DFT results

Al [Fm-3m], Ag on Al's site | PBEsol (remark: this method missed its lab check) | change in defect formation energy at -1.5% volumetric strain under hydrostatic deformation 2 meV | change in defect formation energy at +1.5% volumetric strain under hydrostatic deformation -1 meV | formation energy shift under -2% in-plane biaxial strain on (111) 16 meV | formation energy shift under +2% in-plane biaxial strain on (111) 6 meV | formation energy relative to the unstrained crystal at -1% strain under [100] uniaxial stress 6 meV | formation energy relative to the unstrained crystal at +1% strain under [100] uniaxial stress 5 meV
elemental silicon, substitutional As dopant next to a Cl interstitial defect, ground-state structure at each charge state q | HSE06 | ΔEf (q = 0) at a hydrostatic volume change ΔV/V0 = -1.5% 194 meV | ΔEf (q = 0) at a hydrostatic volume change ΔV/V0 = +1.5% -191 meV | formation energy shift for q = 0 under +2% in-plane biaxial strain on (001), energetically preferred orientation -365 meV | E_form(ε = -1%) − E_form(ε = 0), uniaxial σ ∥ [110], q = 0, lowest-energy orientation -21 meV | E_form(ε = +1%) − E_form(ε = 0), uniaxial σ ∥ [110], q = 0, lowest-energy orientation -182 meV
B2 RuAl [Pm-3m], Cd on Al's site | PBEsol (remark: not checked against measurements) | change in defect formation energy at -1.5% volumetric strain under hydrostatic deformation 123 meV | change in defect formation energy at +1.5% volumetric strain under hydrostatic deformation -118 meV | formation energy shift under -2% in-plane biaxial strain on (001) 163 meV | formation energy shift under +2% in-plane biaxial strain on (001) -173 meV | formation energy relative to the unstrained crystal at -1% strain under [100] uniaxial stress 28 meV | formation energy relative to the unstrained crystal at +1% strain under [100] uniaxial stress -29 meV
theta-aluminium oxide, N substituting for O, ground-state structure at each charge state q | HSE06 (remark: not checked against measurements) | change in defect formation energy at -1.5% volumetric strain under hydrostatic deformation, charge state +1, Fermi level at the VBM 74 meV | change in defect formation energy at +1.5% volumetric strain under hydrostatic deformation, charge state +1, Fermi level at the VBM -72 meV | change in defect formation energy at -2% biaxial strain in the (001) plane for charge state +1, with the Fermi level at the VBM 473 meV | change in defect formation energy at +2% biaxial strain in the (001) plane for charge state +1, with the Fermi level at the VBM -446 meV | change in defect formation energy at -1% strain under uniaxial stress along [100], charge state +1, Fermi level at the VBM 135 meV | change in defect formation energy at +1% strain under uniaxial stress along [100], charge state +1, Fermi level at the VBM -131 meV
HfZrO4 [Pc], interstitial H next to interstitial H, an ordered alloy, in its lowest form at each charge | HSE06 (remark: not checked against measurements) | ΔEf (q = 0) at a hydrostatic volume change ΔV/V0 = -1.5% 107 meV | ΔEf (q = 0) at a hydrostatic volume change ΔV/V0 = +1.5% -100 meV | E_form(ε_biax = -2%) − E_form(ε_biax = 0), (001) plane, q = 0 233 meV | E_form(ε_biax = +2%) − E_form(ε_biax = 0), (001) plane, q = 0 -231 meV | change in defect formation energy at -1% strain under uniaxial stress along [100], charge state 0 28 meV | change in defect formation energy at +1% strain under uniaxial stress along [100], charge state 0 -30 meV
4H-carborundum, N substituting for C, ground-state structure at each charge state q | HSE06 (remark: not checked against measurements) | change in defect formation energy at -1.5% volumetric strain under hydrostatic deformation, charge state +1, Fermi level at the VBM -61 meV | change in defect formation energy at +1.5% volumetric strain under hydrostatic deformation, charge state +1, Fermi level at the VBM 60 meV | change in defect formation energy at -2% biaxial strain in the (001) plane for charge state +1, with the Fermi level at the VBM -62 meV | change in defect formation energy at +2% biaxial strain in the (001) plane for charge state +1, with the Fermi level at the VBM 219 meV | change in defect formation energy at -1% strain under uniaxial stress along [100], charge state +1, Fermi level at the VBM 40 meV | change in defect formation energy at +1% strain under uniaxial stress along [100], charge state +1, Fermi level at the VBM 62 meV
zinc-blende SiGe [F-43m], S on Si's site, an ordered alloy, in its lowest form at each charge | HSE06 (remark: not checked against measurements) | change in defect formation energy at -1.5% volumetric strain under hydrostatic deformation, charge state +2, Fermi level at the VBM 34 meV | change in defect formation energy at +1.5% volumetric strain under hydrostatic deformation, charge state +2, Fermi level at the VBM -35 meV | change in defect formation energy at -2% biaxial strain in the (001) plane for charge state +2, with the Fermi level at the VBM 241 meV | change in defect formation energy at +2% biaxial strain in the (001) plane for charge state +2, with the Fermi level at the VBM 272 meV | change in defect formation energy at -1% strain under uniaxial stress along [110], charge state +2, Fermi level at the VBM 154 meV | change in defect formation energy at +1% strain under uniaxial stress along [110], charge state +2, Fermi level at the VBM 66 meV
bixbyite In2O3 [Ia-3], Y on In's site, in its lowest form at each charge | HSE06 (remark: the supercell may bias an open shell's anisotropy; not checked against measurements) | change in defect formation energy at -1.5% volumetric strain under hydrostatic deformation, charge state +1, Fermi level at the VBM 98 meV | change in defect formation energy at +1.5% volumetric strain under hydrostatic deformation, charge state +1, Fermi level at the VBM -94 meV | change in defect formation energy at -2% biaxial strain in the (001) plane, most favorable orientation, charge state +1, Fermi level at the VBM 30 meV | change in defect formation energy at +2% biaxial strain in the (001) plane, most favorable orientation, charge state +1, Fermi level at the VBM -179 meV | formation energy at -1% strain under [110] uniaxial stress relative to the unstrained crystal, charge state +1, energetically most favourable orientation, Fermi level at the valence band maximum -31 meV | formation energy at +1% strain under [110] uniaxial stress relative to the unstrained crystal, charge state +1, energetically most favourable orientation, Fermi level at the valence band maximum -34 meV
gallium(III) nitride, Pt substituting for Ga, ground-state structure at each charge state q | HSE06 (remark: not checked against measurements) | change in defect formation energy at -1.5% volumetric strain under hydrostatic deformation, charge state -1, Fermi level at the VBM 122 meV | change in defect formation energy at +1.5% volumetric strain under hydrostatic deformation, charge state -1, Fermi level at the VBM -120 meV | change in defect formation energy at -2% biaxial strain in the (001) plane for charge state -1, with the Fermi level at the VBM -7 meV | change in defect formation energy at +2% biaxial strain in the (001) plane for charge state -1, with the Fermi level at the VBM -195 meV | formation energy at -1% strain under [100] uniaxial stress relative to the unstrained crystal, charge state -1, energetically most favourable orientation, Fermi level at the valence band maximum -36 meV | formation energy at +1% strain under [100] uniaxial stress relative to the unstrained crystal, charge state -1, energetically most favourable orientation, Fermi level at the valence band maximum -45 meV
wurtzite ZnO [P63mc], Cu on Zn's site next to a vacancy of Zn, in its lowest form at each charge | HSE06 (remark: not checked against measurements) | change in defect formation energy at -1.5% volumetric strain under hydrostatic deformation, charge state -1, Fermi level at the VBM -3 meV | change in defect formation energy at +1.5% volumetric strain under hydrostatic deformation, charge state -1, Fermi level at the VBM -15 meV | change in defect formation energy at -2% biaxial strain in the (001) plane for charge state -1, with the Fermi level at the VBM -60 meV | change in defect formation energy at +2% biaxial strain in the (001) plane for charge state -1, with the Fermi level at the VBM -59 meV | formation energy at -1% strain under [100] uniaxial stress relative to the unstrained crystal, charge state -1, energetically most favourable orientation, Fermi level at the valence band maximum -33 meV | formation energy at +1% strain under [100] uniaxial stress relative to the unstrained crystal, charge state -1, energetically most favourable orientation, Fermi level at the valence band maximum -29 meV
c-boron nitride, N vacancy, ground-state structure at each charge state q | HSE06 (remark: not checked against measurements) | change in defect formation energy at -1.5% volumetric strain under hydrostatic deformation, charge state -1, Fermi level at the VBM -49 meV | change in defect formation energy at +1.5% volumetric strain under hydrostatic deformation, charge state -1, Fermi level at the VBM 36 meV | change in defect formation energy at -2% biaxial strain in the (001) plane, most favorable orientation, charge state -1, Fermi level at the VBM -901 meV | change in defect formation energy at +2% biaxial strain in the (001) plane, most favorable orientation, charge state -1, Fermi level at the VBM -430 meV | formation energy at -1% strain under [110] uniaxial stress relative to the unstrained crystal, charge state -1, energetically most favourable orientation, Fermi level at the valence band maximum -244 meV | formation energy at +1% strain under [110] uniaxial stress relative to the unstrained crystal, charge state -1, energetically most favourable orientation, Fermi level at the valence band maximum -116 meV
rhombohedral lanthanum aluminum oxide, lanthanum–oxygen divacancy, ground-state structure at each charge state q | HSE06 (remark: rough, as the host's stress is far from linear; the supercell may bias an open shell's anisotropy; not checked against measurements) | ΔEf (q = 0) at a hydrostatic volume change ΔV/V0 = -1.5% -19 meV | E_form(ε_biax = +2%) − E_form(ε_biax = 0), (001) plane, q = 0 -3 meV
polar orthorhombic hafnium dioxide [Pca2_1], Al substituting for Hf next to a H interstitial defect, ground-state structure at each charge state q | HSE06 (remark: not checked against measurements) | ΔEf (q = 0) at a hydrostatic volume change ΔV/V0 = -1.5% -25 meV | ΔEf (q = 0) at a hydrostatic volume change ΔV/V0 = +1.5% 9 meV | E_form(ε_biax = -2%) − E_form(ε_biax = 0), (001) plane, q = 0 -130 meV | E_form(ε_biax = +2%) − E_form(ε_biax = 0), (001) plane, q = 0 -4 meV | change in defect formation energy at -1% strain under uniaxial stress along [100], charge state 0 51 meV | change in defect formation energy at +1% strain under uniaxial stress along [100], charge state 0 -65 meV
wurtzite AlN [P63mc], Y on Al's site next to interstitial H, in its lowest form at each charge | HSE06 (remark: not checked against measurements) | change in defect formation energy at -1.5% volumetric strain under hydrostatic deformation, charge state -1, Fermi level at the VBM 324 meV | change in defect formation energy at +1.5% volumetric strain under hydrostatic deformation, charge state -1, Fermi level at the VBM -317 meV | change in defect formation energy at -2% biaxial strain in the (001) plane for charge state -1, with the Fermi level at the VBM 821 meV | change in defect formation energy at +2% biaxial strain in the (001) plane for charge state -1, with the Fermi level at the VBM -865 meV | formation energy at -1% strain under [100] uniaxial stress relative to the unstrained crystal, charge state -1, energetically most favourable orientation, Fermi level at the valence band maximum 113 meV | formation energy at +1% strain under [100] uniaxial stress relative to the unstrained crystal, charge state -1, energetically most favourable orientation, Fermi level at the valence band maximum -176 meV
MnP-type nickel monosilicide [Pnma], B substituting for Si | PBEsol (remark: not checked against measurements) | change in defect formation energy at -1.5% volumetric strain under hydrostatic deformation -107 meV | change in defect formation energy at +1.5% volumetric strain under hydrostatic deformation 102 meV | formation energy shift under -2% in-plane biaxial strain on (001) -298 meV | formation energy shift under +2% in-plane biaxial strain on (001) 219 meV | formation energy relative to the unstrained crystal at -1% strain under [100] uniaxial stress 0 meV | formation energy relative to the unstrained crystal at +1% strain under [100] uniaxial stress 0 meV
beta-trisilicon tetranitride [P6_3/m], P substituting for N, ground-state structure at each charge state q | HSE06 (remark: not checked against measurements) | ΔEf (q = 0) at a hydrostatic volume change ΔV/V0 = -1.5% 264 meV | ΔEf (q = 0) at a hydrostatic volume change ΔV/V0 = +1.5% -266 meV | E_form(ε_biax = -2%) − E_form(ε_biax = 0), (001) plane, q = 0 480 meV | E_form(ε_biax = +2%) − E_form(ε_biax = 0), (001) plane, q = 0 -500 meV | E_form(ε = -1%) − E_form(ε = 0), uniaxial σ ∥ [100], q = 0, lowest-energy orientation -71 meV | E_form(ε = +1%) − E_form(ε = 0), uniaxial σ ∥ [100], q = 0, lowest-energy orientation -189 meV
alpha-quartz silicon dioxide, As substituting for Si next to N substituting for O, ground-state structure at each charge state q | HSE06 (remark: not checked against measurements) | ΔEf (q = 0) at a hydrostatic volume change ΔV/V0 = -1.5% -5 meV | ΔEf (q = 0) at a hydrostatic volume change ΔV/V0 = +1.5% 8 meV | E_form(ε_biax = -2%) − E_form(ε_biax = 0), (001) plane, q = 0 -13 meV | E_form(ε_biax = +2%) − E_form(ε_biax = 0), (001) plane, q = 0 29 meV | E_form(ε = -1%) − E_form(ε = 0), uniaxial σ ∥ [100], q = 0, lowest-energy orientation -13 meV | E_form(ε = +1%) − E_form(ε = 0), uniaxial σ ∥ [100], q = 0, lowest-energy orientation 2 meV
hafnon (hafnium orthosilicate), Bi substituting for Hf, ground-state structure at each charge state q | HSE06 (remark: the supercell may bias an open shell's anisotropy; not checked against measurements) | ΔEf (q = 0) at a hydrostatic volume change ΔV/V0 = -1.5% 174 meV | ΔEf (q = 0) at a hydrostatic volume change ΔV/V0 = +1.5% -172 meV | E_form(ε_biax = -2%) − E_form(ε_biax = 0), (001) plane, q = 0 293 meV | E_form(ε_biax = +2%) − E_form(ε_biax = 0), (001) plane, q = 0 -277 meV | change in defect formation energy at -1% strain under uniaxial stress along [100], charge state 0 69 meV | change in defect formation energy at +1% strain under uniaxial stress along [100], charge state 0 -67 meV
Nb [Im-3m], Pt on Nb's site | PBEsol (remark: this method makes the host too soft in shear; this method missed its lab check) | change in defect formation energy at -1.5% volumetric strain under hydrostatic deformation -70 meV | change in defect formation energy at +1.5% volumetric strain under hydrostatic deformation 70 meV | formation energy shift under -2% in-plane biaxial strain on (110) -30 meV | formation energy shift under +2% in-plane biaxial strain on (110) 78 meV | formation energy relative to the unstrained crystal at -1% strain under [100] uniaxial stress -16 meV | formation energy relative to the unstrained crystal at +1% strain under [100] uniaxial stress 13 meV
β-gallia, Co substituting for Ga, ground-state structure at each charge state q | HSE06 (remark: the supercell may bias an open shell's anisotropy; not checked against measurements) | change in defect formation energy at -1.5% volumetric strain under hydrostatic deformation, charge state -1, Fermi level at the VBM 66 meV | change in defect formation energy at +1.5% volumetric strain under hydrostatic deformation, charge state -1, Fermi level at the VBM -68 meV | change in defect formation energy at -2% biaxial strain in the (001) plane for charge state -1, with the Fermi level at the VBM 125 meV | change in defect formation energy at +2% biaxial strain in the (001) plane for charge state -1, with the Fermi level at the VBM -252 meV | change in defect formation energy at -1% strain under uniaxial stress along [100], charge state -1, Fermi level at the VBM 14 meV | change in defect formation energy at +1% strain under uniaxial stress along [100], charge state -1, Fermi level at the VBM -17 meV
diamond-cubic Ge [Fd-3m], N on Ge's site, in its lowest form at each charge | HSE06 | change in defect formation energy at -1.5% volumetric strain under hydrostatic deformation, charge state -1, Fermi level at the VBM -142 meV | change in defect formation energy at +1.5% volumetric strain under hydrostatic deformation, charge state -1, Fermi level at the VBM 130 meV | change in defect formation energy at -2% biaxial strain in the (001) plane, most favorable orientation, charge state -1, Fermi level at the VBM -395 meV | change in defect formation energy at +2% biaxial strain in the (001) plane, most favorable orientation, charge state -1, Fermi level at the VBM 10 meV | formation energy at -1% strain under [110] uniaxial stress relative to the unstrained crystal, charge state -1, energetically most favourable orientation, Fermi level at the valence band maximum -196 meV | formation energy at +1% strain under [110] uniaxial stress relative to the unstrained crystal, charge state -1, energetically most favourable orientation, Fermi level at the valence band maximum -60 meV
C54 titanium disilicide [Fddd], Rh substituting for Ti | PBEsol (remark: not checked against measurements) | change in defect formation energy at -1.5% volumetric strain under hydrostatic deformation -59 meV | change in defect formation energy at +1.5% volumetric strain under hydrostatic deformation 57 meV | formation energy shift under -2% in-plane biaxial strain on (001) -185 meV | formation energy shift under +2% in-plane biaxial strain on (001) 101 meV | formation energy relative to the unstrained crystal at -1% strain under [100] uniaxial stress -49 meV | formation energy relative to the unstrained crystal at +1% strain under [100] uniaxial stress 40 meV
nickel, substitutional Ge dopant | RPBE (remark: this method missed its lab check) | change in defect formation energy at -1.5% volumetric strain under hydrostatic deformation 38 meV | change in defect formation energy at +1.5% volumetric strain under hydrostatic deformation -36 meV | formation energy shift under -2% in-plane biaxial strain on (111) 68 meV | formation energy shift under +2% in-plane biaxial strain on (111) -71 meV | formation energy relative to the unstrained crystal at -1% strain under [100] uniaxial stress 7 meV | formation energy relative to the unstrained crystal at +1% strain under [100] uniaxial stress -8 meV
quartz-type germanium oxide, Hf substituting for Ge, ground-state structure at each charge state q | HSE06 (remark: not checked against measurements) | ΔEf (q = 0) at a hydrostatic volume change ΔV/V0 = -1.5% 70 meV | ΔEf (q = 0) at a hydrostatic volume change ΔV/V0 = +1.5% -72 meV | E_form(ε_biax = -2%) − E_form(ε_biax = 0), (001) plane, q = 0 135 meV | E_form(ε_biax = +2%) − E_form(ε_biax = 0), (001) plane, q = 0 -146 meV | E_form(ε = -1%) − E_form(ε = 0), uniaxial σ ∥ [100], q = 0, lowest-energy orientation -7 meV | E_form(ε = +1%) − E_form(ε = 0), uniaxial σ ∥ [100], q = 0, lowest-energy orientation -45 meV